Calculated properties

formula, symmetry, functional, superconducting transition temperature for μ* = 0.10 [K], superconducting transition temperature for μ* = 0.16 [K]
B2 OsTi, "Pm3̄m, no. 221", DFT-r2SCAN, 0.00, 0.00